Calculated properties

We ran PBEsol+DMFT on KTiF2Cl2 (space group P4/mmm) and found that its largest screened d-shell local moment in the paramagnetic phase is 0.980 Bohr magnetons and its maximum equal-time d-shell moment is 1.259 Bohr magnetons.